Simulation summary

Formula & Space group & Functional & Result & measured \\
\hline
MgPd7Se2 & I4/mmm & r²SCAN & unscreened free-carrier plasma energy ħω_p 3.90 eV; minimum Drude plasma frequency over polarization directions 3.74 eV; localised surface plasmon Q factor (−ε_1/ε_2) for 633 nm light 0.28; solar absorptivity of the opaque material 39 %; visible light transmittance of a 10 nm film 24 %; width of the photon-energy range with hyperbolic dispersion 0.00 eV & - \\
silver aluminum sulfide & R3m & r²SCAN & energy above the convex hull 89 meV/atom; E_coh 3.92 eV/atom; mass density 4.48 g/cm³ & AgAlS2 (chalcopyrite, I-42d): density = 3.94 g/cm³ \\